| compound | symmetry | theory | B_0 [GPa] |
|---|---|---|---|
| Sn2PtS6 | C2/m | PET-OMat-S+D3(BJ) (machine-learned potential) | 42 |